According to DFT-r2SCAN, Na$_3$LiSn$_2$O$_6$ [C2/m] has a formation energy from the elements of -2.0 eV/atom.

At the DFT-r2SCAN level, the (10-1) surface of Cs3TiS3 [C2/m] shows a surface energy of 0.2 J/m2.

According to DFT-r2SCAN, YMg$_{15}$ [P3m1] has a bulk modulus of 39 GPa.

At the DFT-r2SCAN level, WRu$_3$ [P$\bar{6}$m2] shows a Wulff shape elongation of 1, a flatness of the Wulff construction of 1.12, a fraction of the Wulff shape covered by the predominant {hkl} family of 33 %, an area-averaged γ of the equilibrium crystal shape (ECS) of 2.88 J/m2, a formation energy of a 5 nm nanoparticle of 0.405 eV/atom and a particle sphericity from the Wulff construction of 0.94.